Computed values

LAK on r2SCAN geometries predicts that an O atom (bonded to 3 In and 1 Zn; 2.82 Å from the defect) at interstitial H (charge -1; as a hydroxyl; nearest metals Zn at 2.1 Å, Zn at 2.4 Å, In at 2.7 Å, In at 2.8 Å and In at 2.9 Å) in amorphous InZnO_x (In/Zn = 2/1) (remark: such values missed their lab check; a learned potential made the glass; it may ionize in a larger cell; metals trap two of the electrons, and in HSE06 such forms are almost never as stable as charge +1) has a C_Q (e²qQ/h) of ¹⁷O of -2.01 MHz.
a collision-limit estimate on CCSD(T)//PBE0-D3(BJ) gives the gas-phase reaction W(C6H6)2 → W(C6H6) + C6H6 (remark: not checked against measurements; a ground state's spin is unsure) a log₁₀ of the upper-bound high-pressure-limit rate coefficient in s⁻¹ at 200 °C of -24.8.
rev-vdW-DF2 predicts that the reaction HCOOH* → COOH* + H* on Ir(211) precovered with 9.1 CO per nm² (1.09 nm² cell) (remark: not checked against measurements) has a ΔE of reaction with adsorbates at infinite separation of -0.42 eV.
transition-state theory with Eckart tunneling on r2SCAN-D4//ωB97X-D3(BJ) predicts that the gas-phase reaction GeH$_4$ + (CH$_3$)$_3$CNH$_2$ → GeH$_3$NHC(CH$_3$)$_3$ + H$_2$ (remark: the same calculation in ωB97M-V missed its lab check on rates) has a log10 of the high-pressure-limit rate constant (cm³ molecule⁻¹ s⁻¹) at 100 °C of -38.6, a log10 of the high-pressure-limit rate constant (cm³ molecule⁻¹ s⁻¹) at 200 °C of -33.4, a log10 of the high-pressure-limit rate constant (cm³ molecule⁻¹ s⁻¹) at 300 °C of -29.9 and a log10 of the high-pressure-limit rate constant (cm³ molecule⁻¹ s⁻¹) at 400 °C of -27.4.
RPBE predicts that an isolated W adatom on the bare NiAl(110) surface (not reacted with the substrate) (remark: the same calculation in r2SCAN+rVV10 missed its lab check) has a binding energy relative to the free atom (positive = bound) of 3.73 eV.
RPBE//rev-vdW-DF2 gives the reaction Ru(CO)5* → Ru(CO)4* + CO* on Al-terminated RuAl(100) precovered with 6.2 CH3 per nm² (1.61 nm² cell) (remark: the reactant is unbound in this method, so this means little) an activation energy from the adsorbed reactant of 1.17 eV.
G0W0@ωB97X-D3(BJ)//ωB97X-D3(BJ) predicts that gaseous Co(OH) (name: hydroxocobalt) (remark: not checked against measurements; spin-contaminated) has an ionisation energy of occupied level 1, counted from the highest, degenerate levels grouped of 7.5 eV, an ionisation energy of occupied level 2, counted from the highest, degenerate levels grouped of 9.0 eV, an ionisation energy of occupied level 3, counted from the highest, degenerate levels grouped of 9.1 eV, an ionisation energy of occupied level 4, counted from the highest, degenerate levels grouped of 9.5 eV, an ionisation energy of occupied level 5, counted from the highest, degenerate levels grouped of 9.9 eV and an ionisation energy of occupied level 6, counted from the highest, degenerate levels grouped of 10.5 eV.
r2SCAN+rVV10 gives SiH3(NMe2) adsorbed on bare Au(111) (coverage 0.86 per nm², intact) (remark: the real surface's reconstruction is left out) a q$_{ads}$ (Bader, net) of 0.14 e and a work function shift upon adsorption of -0.86 eV.
r2SCAN with a full core hole predicts that the O atom (of those within 4 Å) whose 1s level changes most at an O vacancy (charge +2) in amorphous GaZnO_x (Ga/Zn = 1/5) (remark: such values missed their lab check; a learned potential made the glass; some sites include a lasting rearrangement of the glass) has a defect-induced shift of the O K-edge XAS onset for the same atom (highest of 29 sites) of 0.43 eV, a standard deviation (1σ) of the O K-edge absorption onset shift over 29 sites of 0.38 eV, an average defect-induced shift in the oxygen K-edge absorption onset over the 5 sites with 1 Ga and 2 Zn bonded neighbours, each referenced to the same atom without the defect of -0.32 eV, an average defect-induced shift in the oxygen K-edge absorption onset over the 12 sites with 1 Ga and 3 Zn bonded neighbours, each referenced to the same atom without the defect of -0.22 eV, an O K-edge NEXAFS onset shift from the defect-free reference at the same atom, averaged over 3 sites with 3 Zn nearest neighbors of -0.53 eV and an O K-edge NEXAFS onset shift from the defect-free reference at the same atom, averaged over 7 sites with 4 Zn nearest neighbors of -0.01 eV.
G₀W₀@r2SCAN + r2SCAN+rVV10 relaxation energies gives Pb on Mg's site in Mg3CdTe4 (space group P-43m) (an ordered alloy) (remark: spin-orbit coupling matters here, and is left out; the host's gap may be too narrow; not converged with the cell's size; not checked against measurements) a (0/+1) thermodynamic transition level above the valence band edge of 1.05 eV.
r2SCAN on r2SCAN+rVV10 geometries gives the reaction W-O + HBr → W-Br + H-O of one molecule with one W-O bond in a-WO$_3$ (2 typical bonds, averaged) (remark: the same calculation in r2SCAN+rVV10 missed its lab check on reaction energies; a learned potential made the glass; its cells are open ones, with large voids; the search is unsure in glasses with a metal; many such bonds gave no path; at some sites the attacked bond doesn't fully break) a product-state energy with the free molecule plus empty glass as the zero of energy (negative = more stable) of -0.04 eV.
harmonic transition-state theory on RPBE//rev-vdW-DF2 predicts that *CH$_3$CH(CH$_3$)OH → *CH$_3$CH(CH$_2$)OH + *H on Mo(110) predosed with iodine to 5.3 atoms nm⁻² (in-plane cell area 1.12 nm²) (remark: the barrier may be too high, as the path starts above the reactants' lowest state; may be too fast, as any rise to the separated fragments isn't counted) has a log10 γ (reaction probability per gas-phase collision with the surface, no blocking by the layer, 300 °C) of -21.0.